First-principles data

## delta-Sb2Te(0001), slab: large
learned potential, on a structure that it relaxed and DFT didn't results
H adsorption energy from a machine-learned potential (geometry optimized with that potential, not DFT): 0.89 eV